Calculated properties

formula  space group  system  method  remark  result
Rb₂KNb₃O₉  P3m1, trigonal  -  MVS  -  CBM effective mass 1.22 m_e
SnGe2C  P-6m2  neutral Ge vacancy (next to 1 C), 32-atom cell  r2SCAN+D3(BJ)  doubtful: the moment doesn't fit the electron count, so bands are partly filled on this k-mesh  total magnetic moment per cell 0.834 μB; largest on-site spin moment 0.471 μB
MgCdSn₂O₆  R3, rhombohedral  -  DFT-HSE06  -  mean atomic volume 12 Å³/atom
MnPd4  I4/m  (110) surface, 4.3 Å film  N12  not the ground state; doubtful: it includes the strain energy of another functional's geometry  surface energy 1.8 J/m²
Mg₇CuSi₄  Pm, monoclinic  distant dopant pair  DFT-r2SCAN  -  near-Fermi-level density of states (DOS, window half-width ≈ 0.4 eV) 0.249 states/eV per atom
Mg₃Pd₄Sb  C2/m, monoclinic  -  DFT-r2SCAN  -  near-Fermi-level density of states (DOS, window half-width ≈ 0.4 eV) 0.299 states/eV per atom
Ga8Te3SeS4  P1  neutral Se-on-Te antisite (site 1 of 3), 32-atom cell, from the pure elements  PET-OMat-S+D3(BJ) (machine-learned potential)  -  formation energy E_f -0.5 eV
KTlCl₄(001) slab  I4₁/a, tetragonal  slab thickness = 15.1 Å  DFT-PBEsol  -  electron affinity (EA) 5.2 eV
Ag₈Al₃(100) slab  C2/m, monoclinic  slab thickness = 8.8 Å  LDA (VWN)  -  near-Fermi-level density of states (DOS, window half-width ≈ 0.2 eV) 0.345 states/eV per atom
lithium ytterbium sulfide  R3̄m, rhombohedral  -  HSE03  -  near-Fermi-level density of states (DOS, window half-width ≈ 0.4 eV) 0.671 states/eV per atom
KClF₂(112̄0) slab  R3̄m, rhombohedral  slab thickness = 10.8 Å  DFT-r2SCAN  -  computed E_g (direct) 3.644 eV
Pt₃NiAl₄  P4/mmm, tetragonal  neutral vacant platinum site (14-fold site), 32-site supercell, all Δμ = 0 relative to the elemental phases  DFT-PBEsol  -  formation energy E_f 1.2 eV
TiIrAl₃  Pm3̄m, cubic  -  v2-sregTM  -  near-Fermi-level density of states (DOS, window half-width ≈ 0.4 eV) 0.744 states/eV per atom; spin polarisation of the electronic states near the Fermi level 31.64 %; largest on-site spin moment 0.589 μB
Ta₆VMo₅C₂N₆  P4mm, tetragonal  middle pair  r2SCAN+D3(BJ)-ATM  -  near-Fermi-level density of states (DOS, window half-width ≈ 0.4 eV) 0.426 states/eV per atom; pairwise interaction energy ΔE_int (positive = repulsive) -0.132 eV
TiVAs  P4/nmm  (100) surface, 10.6 Å film  vdW-DF2  -  computed electronic band gap 0.0 eV
Ge₃Si₂C  P3m1, trigonal  -  DFT-PBEsol  -  near-Fermi-level density of states (DOS, window half-width ≈ 0.2 eV) 0.105 states/eV per atom; Hill shear modulus 57.49 GPa; Young's modulus E in the Hill approximation 142.8 GPa; elastic stiffness c11 162.3 GPa; elastic stiffness c12 53.97 GPa; elastic stiffness c13 45.90 GPa
HfNbAu  P4/nmm  (100) surface, 8.5 Å film  SevenNet-0 (machine-learned potential)  -  surface energy 1.8 J/m²
Pt₂CuGa  I4/mmm, tetragonal  neutral vacant gallium site, periodic cell with 32 atoms  HSEsol  -  near-Fermi-level density of states (DOS, window half-width ≈ 0.4 eV) 0.228 states/eV per atom
HfCrPt₆  P4/mmm, tetragonal  substitutional niobium on the hafnium site, 1 of 4 replaced  HSE12s  -  near-Fermi-level density of states (DOS, window half-width ≈ 0.4 eV) 0.413 states/eV per atom; spin polarisation of the electronic states near the Fermi level -16.67 %; total magnetic moment per cell 18.26 μB; largest on-site spin moment 3.591 μB
Ca₅Mg  P6̄2m, hexagonal  -  r2SCAN+D3(BJ)-ATM  -  near-Fermi-level density of states (DOS, window half-width ≈ 0.4 eV) 1.040 states/eV per atom
Y₂Sc₂Sb₃Te  Cmmm, orthorhombic  -  SG4  doubtful: it includes the strain energy of another functional's geometry  mixing energy relative to Sc₄Sb₃Te and Y₄Sb₃Te in the Cmmm structure 35.02 meV atom⁻¹
Sn₂GeSi₂  P1, triclinic  substitutional phosphorus on the tin site (site 2 of 4), 1 of 12 replaced  DFT-PBEsol  doubtful  substitution energy E_sub 0.2 eV
Zr₄NiGa(101) slab  P4/mcc, tetragonal  slab thickness = 8.2 Å  r2SCAN-L  doubtful: it includes the strain energy of another functional's geometry  surface energy 1.7 J/m²
HfZrAu₂  P4mm, tetragonal  neutral vacant gold site (next to 8 Au, 4 Hf and 2 Zr), periodic cell with 32 atoms  r2SCAN+rVV10  -  near-Fermi-level density of states (DOS, window half-width ≈ 0.4 eV) 0.511 states/eV per atom